{"formula": "periclase (MgO)", "case": "Li–F defect pair (LiMg–FO), in its lowest form at each charge", "xc": "DFT-HSE06", "remark": "not checked against measurements", "ΔE_f (q = 0) at a hydrostatic volume change ΔV/V_0 = -1.5% [meV]": 1, "ΔE_f (q = 0) at a hydrostatic volume change ΔV/V_0 = +1.5% [meV]": -6, "E_f(ε) − E_f(0) for charge state q = 0, biaxial strain ε = -2% in the (001) plane, most favorable orientation [meV]": -26, "E_f(ε) − E_f(0) for charge state q = 0, biaxial strain ε = +2% in the (001) plane, most favorable orientation [meV]": -42, "formation enthalpy change of the defect in charge state 0 with uniaxial loading along [110] to -1% strain, preferred orientation [meV]": -3, "formation enthalpy change of the defect in charge state 0 with uniaxial loading along [110] to +1% strain, preferred orientation [meV]": -8}
{"formula": "monoclinic HfO2", "case": "vacancy–Ba defect pair (VO–BaHf), in its lowest form at each charge", "xc": "DFT-HSE06", "remark": "the supercell may bias an open shell's anisotropy; not checked against measurements", "E_f(strained) − E_f(unstrained) for q = -1 at E_F = E_VBM, hydrostatic ΔV/V_0 = -1.5% [meV]": 210, "E_f(strained) − E_f(unstrained) for q = -1 at E_F = E_VBM, hydrostatic ΔV/V_0 = +1.5% [meV]": -223, "strain-induced shift in formation energy under -2% in-plane biaxial strain on (001), q = -1, E_F = E_VBM [meV]": 574, "strain-induced shift in formation energy under +2% in-plane biaxial strain on (001), q = -1, E_F = E_VBM [meV]": -545, "change in defect formation energy at -1% strain under uniaxial stress along [100], charge state -1, Fermi level at the VBM [meV]": 72, "change in defect formation energy at +1% strain under uniaxial stress along [100], charge state -1, Fermi level at the VBM [meV]": -90}
{"formula": "c-In2O3", "case": "Ag at the In position (AgIn), in its lowest form at each charge", "xc": "DFT-HSE06", "remark": "the supercell may bias an open shell's anisotropy; not checked against measurements", "E_f(strained) − E_f(unstrained) for q = -1 at E_F = E_VBM, hydrostatic ΔV/V_0 = -1.5% [meV]": 65, "E_f(strained) − E_f(unstrained) for q = -1 at E_F = E_VBM, hydrostatic ΔV/V_0 = +1.5% [meV]": -67, "ΔE_f at -2% biaxial strain in the (001) plane, lowest-energy defect orientation, q = -1, E_F = E_VBM [meV]": 7, "ΔE_f at +2% biaxial strain in the (001) plane, lowest-energy defect orientation, q = -1, E_F = E_VBM [meV]": -172, "change in defect formation energy at -1% strain under uniaxial stress along [110] for charge state -1, most favorable orientation, Fermi level at the VBM [meV]": -17, "change in defect formation energy at +1% strain under uniaxial stress along [110] for charge state -1, most favorable orientation, Fermi level at the VBM [meV]": -34}
{"formula": "2H-AlN", "case": "Mg–Ge defect pair (MgAl–GeAl), in its lowest form at each charge", "xc": "DFT-HSE06", "remark": "not checked against measurements", "E_f(strained) − E_f(unstrained) for q = +1 at E_F = E_VBM, hydrostatic ΔV/V_0 = -1.5% [meV]": 116, "E_f(strained) − E_f(unstrained) for q = +1 at E_F = E_VBM, hydrostatic ΔV/V_0 = +1.5% [meV]": -114, "strain-induced shift in formation energy under -2% in-plane biaxial strain on (001), q = +1, E_F = E_VBM [meV]": 140, "strain-induced shift in formation energy under +2% in-plane biaxial strain on (001), q = +1, E_F = E_VBM [meV]": -133, "change in defect formation energy at -1% strain under uniaxial stress along [100] for charge state +1, most favorable orientation, Fermi level at the VBM [meV]": 19, "change in defect formation energy at +1% strain under uniaxial stress along [100] for charge state +1, most favorable orientation, Fermi level at the VBM [meV]": -24}
{"formula": "ordered Hf0.5Zr0.5O2", "sg": "Pc", "case": "W–La defect pair (WHf–LaZr), an ordered alloy, in its lowest form at each charge", "xc": "DFT-HSE06", "remark": "not checked against measurements", "E_f(strained) − E_f(unstrained) for q = +1 at E_F = E_VBM, hydrostatic ΔV/V_0 = -1.5% [meV]": 196, "E_f(strained) − E_f(unstrained) for q = +1 at E_F = E_VBM, hydrostatic ΔV/V_0 = +1.5% [meV]": -218, "strain-induced shift in formation energy under -2% in-plane biaxial strain on (001), q = +1, E_F = E_VBM [meV]": 357, "strain-induced shift in formation energy under +2% in-plane biaxial strain on (001), q = +1, E_F = E_VBM [meV]": -481, "change in defect formation energy at -1% strain under uniaxial stress along [100], charge state +1, Fermi level at the VBM [meV]": 92, "change in defect formation energy at +1% strain under uniaxial stress along [100], charge state +1, Fermi level at the VBM [meV]": -103}
{"formula": "wurtzite GaN", "sg": "P63mc", "case": "Sn on Ga's site next to interstitial N, in its lowest form at each charge", "xc": "DFT-HSE06", "remark": "not checked against measurements", "ΔE_f (q = 0) at a hydrostatic volume change ΔV/V_0 = -1.5% [meV]": 301, "ΔE_f (q = 0) at a hydrostatic volume change ΔV/V_0 = +1.5% [meV]": -290, "change in defect formation energy at -2% biaxial strain in the (001) plane for charge state 0 [meV]": 818, "change in defect formation energy at +2% biaxial strain in the (001) plane for charge state 0 [meV]": -751, "formation enthalpy change of the defect in charge state 0 with uniaxial loading along [100] to -1% strain, preferred orientation [meV]": 129, "formation enthalpy change of the defect in charge state 0 with uniaxial loading along [100] to +1% strain, preferred orientation [meV]": -145}
{"formula": "monoclinic ZrO2", "case": "O–Nb defect pair (O_i–Nb_Zr), in its lowest form at each charge", "xc": "DFT-HSE06", "remark": "not checked against measurements", "E_f(strained) − E_f(unstrained) for q = -1 at E_F = E_VBM, hydrostatic ΔV/V_0 = -1.5% [meV]": -50, "E_f(strained) − E_f(unstrained) for q = -1 at E_F = E_VBM, hydrostatic ΔV/V_0 = +1.5% [meV]": 70, "strain-induced shift in formation energy under -2% in-plane biaxial strain on (001), q = -1, E_F = E_VBM [meV]": -105, "strain-induced shift in formation energy under +2% in-plane biaxial strain on (001), q = -1, E_F = E_VBM [meV]": 170, "change in defect formation energy at -1% strain under uniaxial stress along [100], charge state -1, Fermi level at the VBM [meV]": -59, "change in defect formation energy at +1% strain under uniaxial stress along [100], charge state -1, Fermi level at the VBM [meV]": 70}
{"formula": "A-type La2O3", "case": "Hf–Hf defect pair (HfLa–HfLa), in its lowest form at each charge", "xc": "DFT-HSE06", "remark": "not checked against measurements", "ΔE_f (q = 0) at a hydrostatic volume change ΔV/V_0 = -1.5% [meV]": -51, "ΔE_f (q = 0) at a hydrostatic volume change ΔV/V_0 = +1.5% [meV]": 15, "change in defect formation energy at -2% biaxial strain in the (001) plane for charge state 0 [meV]": -448, "change in defect formation energy at +2% biaxial strain in the (001) plane for charge state 0 [meV]": 262, "formation enthalpy change of the defect in charge state 0 with uniaxial loading along [100] to -1% strain, preferred orientation [meV]": -86, "formation enthalpy change of the defect in charge state 0 with uniaxial loading along [100] to +1% strain, preferred orientation [meV]": -67}
{"formula": "θ-Al2O3", "sg": "C2/m", "case": "Ga–F defect pair (GaAl–FO), in its lowest form at each charge", "xc": "DFT-HSE06", "remark": "not checked against measurements", "E_f(strained) − E_f(unstrained) for q = -1 at E_F = E_VBM, hydrostatic ΔV/V_0 = -1.5% [meV]": 139, "E_f(strained) − E_f(unstrained) for q = -1 at E_F = E_VBM, hydrostatic ΔV/V_0 = +1.5% [meV]": -141, "strain-induced shift in formation energy under -2% in-plane biaxial strain on (001), q = -1, E_F = E_VBM [meV]": 280, "strain-induced shift in formation energy under +2% in-plane biaxial strain on (001), q = -1, E_F = E_VBM [meV]": -280, "change in defect formation energy at -1% strain under uniaxial stress along [100], charge state -1, Fermi level at the VBM [meV]": 39, "change in defect formation energy at +1% strain under uniaxial stress along [100], charge state -1, Fermi level at the VBM [meV]": -31}
{"formula": "zinc-blende InP", "case": "Tc at the In position (TcIn), in its lowest form at each charge", "xc": "DFT-HSE06", "remark": "a charge isn't stable at this strain", "E_f(strained) − E_f(unstrained) for q = +2 at E_F = E_VBM, hydrostatic ΔV/V_0 = -1.5% [meV]": -50, "strain-induced shift in formation energy under -2% in-plane biaxial strain on (001), q = +2, E_F = E_VBM [meV]": 72, "strain-induced shift in formation energy under +2% in-plane biaxial strain on (001), q = +2, E_F = E_VBM [meV]": 301, "change in defect formation energy at -1% strain under uniaxial stress along [110], charge state +2, Fermi level at the VBM [meV]": 86}
{"formula": "4H-SiC", "case": "Mg–Cl defect pair (MgSi–ClC), in its lowest form at each charge", "xc": "DFT-HSE06", "remark": "not checked against measurements", "E_f(strained) − E_f(unstrained) for q = +1 at E_F = E_VBM, hydrostatic ΔV/V_0 = -1.5% [meV]": 337, "E_f(strained) − E_f(unstrained) for q = +1 at E_F = E_VBM, hydrostatic ΔV/V_0 = +1.5% [meV]": -333, "strain-induced shift in formation energy under -2% in-plane biaxial strain on (001), q = +1, E_F = E_VBM [meV]": 848, "strain-induced shift in formation energy under +2% in-plane biaxial strain on (001), q = +1, E_F = E_VBM [meV]": -698, "change in defect formation energy at -1% strain under uniaxial stress along [100] for charge state +1, most favorable orientation, Fermi level at the VBM [meV]": 197, "change in defect formation energy at +1% strain under uniaxial stress along [100] for charge state +1, most favorable orientation, Fermi level at the VBM [meV]": -166}
{"formula": "wurtzite BeO", "case": "vacancy–F defect pair (VO–FO), in its lowest form at each charge", "xc": "DFT-HSE06", "remark": "not checked against measurements", "ΔE_f (q = 0) at a hydrostatic volume change ΔV/V_0 = -1.5% [meV]": 32, "ΔE_f (q = 0) at a hydrostatic volume change ΔV/V_0 = +1.5% [meV]": -40, "change in defect formation energy at +2% biaxial strain in the (001) plane for charge state 0 [meV]": -166, "formation enthalpy change of the defect in charge state 0 with uniaxial loading along [100] to -1% strain, preferred orientation [meV]": -43, "formation enthalpy change of the defect in charge state 0 with uniaxial loading along [100] to +1% strain, preferred orientation [meV]": -73}